Simulation summary

| Formula | Case | Method | Remark | Result |
|---|---|---|---|---|
| an adlayer of EtCp on Ru(0001) | 1.59 nm² cell | rev-vdW-DF2 | not checked against measurements | mean formation energy per adsorbate (0.6 per nm², against CH4(g) and H2(g)) 4.49 eV; mean formation energy per adsorbate (1.3 per nm², against CH4(g) and H2(g)) 4.60 eV; mean formation energy per adsorbate (1.9 per nm², against CH4(g) and H2(g)) 4.67 eV; mean formation energy per adsorbate (2.5 per nm², against CH4(g) and H2(g)) 4.73 eV; mean formation energy per adsorbate (3.1 per nm², against CH4(g) and H2(g)) 5.30 eV; mean formation energy per adsorbate (4.4 per nm², against CH4(g) and H2(g)) 6.07 eV |
| an adlayer of CH3O on N-terminated ε-TaN(10-11) | 1.12 nm² cell | rev-vdW-DF2 | not checked against measurements | mean formation energy per adsorbate (8.9 per nm², against CH4(g), H2O(g) and H2(g)) -0.50 eV; mean formation energy per adsorbate (10.7 per nm², against CH4(g), H2O(g) and H2(g)) -0.18 eV |
| adlayer of Cp on Mo(110) | 1.75 nm² cell | optB88-vdW//rev-vdW-DF2 | not checked against measurements | mean formation energy per adsorbate (0.6 per nm², against CH4(g) and H2(g)) 3.56 eV; mean formation energy per adsorbate (1.1 per nm², against CH4(g) and H2(g)) 3.58 eV; mean formation energy per adsorbate (1.7 per nm², against CH4(g) and H2(g)) 3.63 eV; mean formation energy per adsorbate (2.3 per nm², against CH4(g) and H2(g)) 3.68 eV; mean formation energy per adsorbate (2.9 per nm², against CH4(g) and H2(g)) 3.75 eV; mean formation energy per adsorbate (3.4 per nm², against CH4(g) and H2(g)) 3.97 eV |
| an adlayer of atomic Al on Rh(211) | 1.07 nm² cell | RPBE//rev-vdW-DF2 | not checked against measurements | mean formation energy per adsorbate (16.9 per nm², against Al(s)) -0.99 eV |
| Pt adatoms on the Si-terminated (011) surface of PtSi (axes b < a < c) | 1.58 nm² cell | r2SCAN+rVV10//rev-vdW-DF2 | not checked against measurements; the surface itself rearranges; at best metastable in rev-vdW-DF2; lies above a mixture of thinner and denser layers in rev-vdW-DF2; may be far too high, as forms that rebuild the surface were set aside | mean formation energy per adsorbate (13.3 per nm², against Pt(s)) 0.05 eV; mean formation energy per adsorbate (15.2 per nm², against Pt(s)) 0.04 eV; mean formation energy per adsorbate (15.8 per nm², against Pt(s)) 0.05 eV |
| layer of F adatoms on the Al-terminated (110) face of gamma-phase TiAl | 1.37 nm² cell | r2SCAN+rVV10//rev-vdW-DF2 | not checked against measurements; the surface itself rearranges; may be far too high, as forms that rebuild the surface were set aside; the slab's lower magnetic state isn't used | mean formation energy per adsorbate (23.4 per nm², against F2(g)) -4.70 eV |
| adlayer of atomic H on Al/Cu-terminated θ-CuAl2(101) | 1.41 nm² cell | optB88-vdW//rev-vdW-DF2 | not checked against measurements; the surface itself rearranges | mean formation energy per adsorbate (14.9 per nm², against H2(g)) -0.12 eV; mean formation energy per adsorbate (17.1 per nm², against H2(g)) -0.07 eV; mean formation energy per adsorbate (23.4 per nm², against H2(g)) 0.00 eV |
| adlayer of Cp on Sc/Si-terminated ScSi(010) (axes c < a < b) | 1.16 nm² cell | RPBE//rev-vdW-DF2 | not checked against measurements | mean formation energy per adsorbate (0.9 per nm², against CH4(g) and H2(g)) 5.32 eV; mean formation energy per adsorbate (1.7 per nm², against CH4(g) and H2(g)) 5.34 eV; mean formation energy per adsorbate (2.6 per nm², against CH4(g) and H2(g)) 5.64 eV; mean formation energy per adsorbate (3.4 per nm², against CH4(g) and H2(g)) 5.81 eV; mean formation energy per adsorbate (4.3 per nm², against CH4(g) and H2(g)) 6.39 eV; mean formation energy per adsorbate (5.2 per nm², against CH4(g) and H2(g)) 6.78 eV |
| adlayer of Cp on Ir(211) | 1.09 nm² cell | optB88-vdW//rev-vdW-DF2 | not checked against measurements; a forced packing, past saturation | mean formation energy per adsorbate (4.6 per nm², against CH4(g) and H2(g)) 4.94 eV; mean formation energy per adsorbate (5.5 per nm², against CH4(g) and H2(g)) 5.55 eV |
| adlayer of MoCp on Si-terminated hexagonal MoSi2(10-11) | 1.07 nm² cell | rev-vdW-DF2 | not checked against measurements | mean formation energy per adsorbate (0.9 per nm², against Mo(s), CH4(g) and H2(g)) 4.26 eV; mean formation energy per adsorbate (1.9 per nm², against Mo(s), CH4(g) and H2(g)) 4.32 eV; mean formation energy per adsorbate (2.8 per nm², against Mo(s), CH4(g) and H2(g)) 4.37 eV |
| N(CH₃)₂-covered Al/Co-terminated CoAl(110) | 0.91 nm² cell | RPBE//rev-vdW-DF2 | not checked against measurements; a forced packing, past saturation | mean formation energy per adsorbate (6.6 per nm², against CH4(g), NH3(g) and H2(g)) 3.92 eV |
| OH/Pt(111) | 1.29 nm² cell | RPBE//rev-vdW-DF2 | - | mean formation energy per adsorbate (0.8 per nm², against H2O(g) and H2(g)) 1.13 eV; mean formation energy per adsorbate (2.3 per nm², against H2O(g) and H2(g)) 0.92 eV; mean formation energy per adsorbate (9.3 per nm², against H2O(g) and H2(g)) 0.92 eV; mean formation energy per adsorbate (11.7 per nm², against H2O(g) and H2(g)) 0.97 eV; mean formation energy per adsorbate (14.8 per nm², against H2O(g) and H2(g)) 1.02 eV; mean formation energy per adsorbate (16.3 per nm², against H2O(g) and H2(g)) 1.23 eV |
| an adlayer of atomic C on Si-terminated CoSi2(111) | 1.12 nm² cell | rev-vdW-DF2 | not checked against measurements; the surface itself rearranges; lies above a mixture of thinner and denser layers in rev-vdW-DF2 | mean formation energy per adsorbate (3.6 per nm², against CH4(g) and H2(g)) 2.66 eV; mean formation energy per adsorbate (5.4 per nm², against CH4(g) and H2(g)) 2.66 eV; mean formation energy per adsorbate (8.1 per nm², against CH4(g) and H2(g)) 2.58 eV |
| O(ads) layer on Ni/Si-terminated NiSi(010) (unit cell with b < a < c) | 1.16 nm² cell | RPBE//rev-vdW-DF2 | not checked against measurements; the surface itself rearranges | mean formation energy per adsorbate (6.9 per nm², against O2(g)) -3.16 eV; mean formation energy per adsorbate (10.4 per nm², against O2(g)) -3.10 eV; mean formation energy per adsorbate (11.3 per nm², against O2(g)) -3.03 eV; mean formation energy per adsorbate (12.1 per nm², against O2(g)) -2.96 eV; mean formation energy per adsorbate (13.9 per nm², against O2(g)) -2.86 eV |
| an adlayer of CH3O on Si-terminated TiSi(210) (axes b < c < a) | 0.97 nm² cell | rev-vdW-DF2 | not checked against measurements | mean formation energy per adsorbate (9.2 per nm², against CH4(g), H2O(g) and H2(g)) 0.27 eV; mean formation energy per adsorbate (10.3 per nm², against CH4(g), H2O(g) and H2(g)) 0.43 eV |
| CH adsorbed on IrSi(011) with Si termination (axes b < a < c) | 1.57 nm² cell | r2SCAN+rVV10//rev-vdW-DF2 | not checked against measurements; the surface itself rearranges; lies above a mixture of thinner and denser layers in rev-vdW-DF2 | mean formation energy per adsorbate (2.5 per nm², against CH4(g) and H2(g)) 1.85 eV; mean formation energy per adsorbate (5.1 per nm², against CH4(g) and H2(g)) 1.84 eV |
| an adlayer of NH on Si-terminated C54-TiSi2(111) | 1.36 nm² cell | rev-vdW-DF2 | not checked against measurements; lies above a mixture of thinner and denser layers in rev-vdW-DF2 | mean formation energy per adsorbate (6.6 per nm², against NH3(g) and H2(g)) -0.49 eV |
| atomic B adlayer on Co(0001) | 0.85 nm² cell | r2SCAN+rVV10//rev-vdW-DF2 | not checked against measurements; lies above a mixture of thinner and denser layers in rev-vdW-DF2; its magnetic state may differ from rev-vdW-DF2's | mean formation energy per adsorbate (4.7 per nm², against BH3(g) and H2(g)) -0.72 eV; mean formation energy per adsorbate (7.1 per nm², against BH3(g) and H2(g)) -0.97 eV |
| adlayer of Cp on Si-terminated HfSi(210) (axes b < c < a) | 1.07 nm² cell | rev-vdW-DF2 | not checked against measurements | mean formation energy per adsorbate (0.9 per nm², against CH4(g) and H2(g)) 4.41 eV; mean formation energy per adsorbate (1.9 per nm², against CH4(g) and H2(g)) 4.45 eV; mean formation energy per adsorbate (2.8 per nm², against CH4(g) and H2(g)) 4.57 eV; mean formation energy per adsorbate (3.7 per nm², against CH4(g) and H2(g)) 4.73 eV |
| an adlayer of atomic N on Al/Rh-terminated RhAl(110) | 1.01 nm² cell | r2SCAN+rVV10//rev-vdW-DF2 | not checked against measurements | mean formation energy per adsorbate (1.0 per nm², against N2(g)) -0.06 eV; mean formation energy per adsorbate (4.0 per nm², against N2(g)) -0.05 eV |
| atomic Ta adlayer on Si-terminated TaSi₂(101̄2) | 1.53 nm² cell | rev-vdW-DF2 | not checked against measurements; the surface itself rearranges; lies above a mixture of thinner and denser layers in rev-vdW-DF2 | mean formation energy per adsorbate (3.9 per nm², against Ta(s)) 0.55 eV |
| adsorbed layer of F atoms on Si-terminated tetragonal WSi₂(112) | 1.24 nm² cell | RPBE//rev-vdW-DF2 | not checked against measurements | mean formation energy per adsorbate (0.8 per nm², against F2(g)) -4.28 eV; mean formation energy per adsorbate (2.4 per nm², against F2(g)) -4.24 eV; mean formation energy per adsorbate (4.8 per nm², against F2(g)) -4.18 eV |
| atomic Mo adlayer on Si-terminated Mo₃Si(110) | 1.35 nm² cell | optB88-vdW//rev-vdW-DF2 | not checked against measurements; lies above a mixture of thinner and denser layers in rev-vdW-DF2 | mean formation energy per adsorbate (14.8 per nm², against Mo(s)) 0.49 eV |
| an adlayer of Cp on Ni(111) | 1.32 nm² cell | optB88-vdW//rev-vdW-DF2 | not checked against measurements; at best metastable in rev-vdW-DF2 | mean formation energy per adsorbate (3.8 per nm², against CH4(g) and H2(g)) 5.04 eV |